Computed values

[HSE06+D3(BJ)] C10H12N2O8S2 [P-1]: heat of formation = -0.4 eV/atom
[HSE06+D3] C₁₀H₁₀Fe [P2₁/c, monoclinic]: atomic volume = 9 Å³ per atom
[SevenNet-0 (machine-learned potential)] ZrFe₆P₄ [P-6m2, hexagonal]: lowest optical-branch frequency at the BZ center (negative for an imaginary mode) = 71.19 1/cm
[PBEsol] Ag8Al [C2/m]: heat of formation = 0.0 eV/atom
[PBEsol] Hf₃NbN₄ [C2/c, monoclinic]: calculated energy band gap = 0.0 eV
[r2SCAN] TlHgBr₃ [Pm-3m, cubic]: atomic volume = 34 Å³ per atom
[HSE06+D3(BJ)] C2H4O2SSe [Pc], at 6 GPa: calculated direct gap Eg,dir = 4.214 eV, mh* (harmonic average over directions) = 1.087 m₀
[r2SCAN+rVV10] Co₃IrGe₄ [C2/m, monoclinic]: near-Fermi-level density of states (DOS, window half-width ≈ 0.2 eV) = 0.514 states/eV per atom
[HSE06+D3(BJ)] PtTiNb₂S₈ [P3m1, trigonal]: calculated energy band gap = 0.0 eV
[r2SCAN] Ta₅V₃N₈ [Amm2, orthorhombic]: K0 = 348 GPa
[HSEsol] Ti₄NiAg [P4/mmm, tetragonal]: near-Fermi-level density of states (DOS, window half-width ≈ 0.2 eV) = 0.484 states/eV per atom, modulus of rigidity (Hill average) = 61.31 GPa, Young's modulus (Voigt–Reuss–Hill average) = 161.3 GPa, C11 = 252.8 GPa, C12 = 72.13 GPa, C13 = 120.6 GPa
[HSE06+D3(BJ)] CdAsI [P2₁/m, monoclinic], under biaxial strain of +3% in the (001) plane, other dimensions fixed: calculated energy band gap = 0.0 eV
[HSE06@PBE] SnGe₂SeTe₂ [Cm, monoclinic], +1.5% uniaxial deformation along [010]: calculated direct gap Eg,dir = 0.734 eV
[PBEsol+DMFT] Hf₄NbN₄ [I4/m, tetragonal]: calculated energy band gap = 0.0 eV
[PBEsol] alpha-Co [P6₃/mmc, hexagonal]: near-Fermi-level density of states (DOS, window half-width ≈ 0.2 eV) = 0.847 states/eV per atom, mean Fermi velocity ⟨vF⟩ = 3.709 10⁵ m/s, spin polarisation in the vicinity of the Fermi level = -61.71 %, largest atomic spin magnetic moment = 1.587 Bohr magnetons; vs experiment: ordered moment = 1.72 μB (for Co, 0 K, neutron diffraction)
[PBEsol] Cs₂HfF₄Br₂ [C2/m, monoclinic], under biaxial strain of +3% in the (001) plane, other dimensions fixed: energy difference ΔE with respect to the unstrained lattice = 3.648 meV/atom, average in-plane stress (tensile positive) = 0.826 GPa